Task: estimate the r2SCAN result for indium diffusing interstitially in hexagonal tantalum diboride (No. 191).
Answer: In magnetic moment in the lowest-energy configuration 0 μB, ground-state relaxation volume 31.2 Å³, shortest In-B distance in the lowest-energy state 2.10 Å and shortest In-Ta distance in the lowest-energy state 2.65 Å

Task: estimate the RPBE on rescaled PBEsol geometries result for the solute In on the (111) surface of Co (Fm-3m) (unreconstructed, with the B step (close-packed, with a triangular microfacet), on the vicinal (332) surface with terraces 11.3 Å wide, one In per 7.3 Å of step, with In in place of a top-layer Co atom at the step's foot).
Answer: In magnetic moment 0.1 μB